DFT results

PBEsol on HSE06 geometries predicts that a P dopant on a N site in AlN (charge +1, spin 1/2, about C3v symmetry, nucleus: Al with 4 N at 1.86 to 1.92 Å, 4.79 Å from the atom with the most spin, mean of 3 alike) (remark: the isotropic part lacks core polarization) has an isotropic ²⁷Al hyperfine coupling a of 4.37 MHz and an axial ²⁷Al hyperfine coupling b (A∥ = a + 2b) of 1.64 MHz.

HSE06 gives a Fe dopant on an Al site in corundum (Al2O3) (charge +2, spin 3/2, about C3 symmetry, nucleus: Al with 6 O at 1.85 to 1.95 Å, 3.3 Å from the atom with the most spin, mean of 3 alike) (remark: the isotropic part lacks core polarization) an isotropic ²⁷Al hyperfine coupling a of 0.61 MHz and an axial ²⁷Al hyperfine coupling b (A∥ = a + 2b) of 0.72 MHz.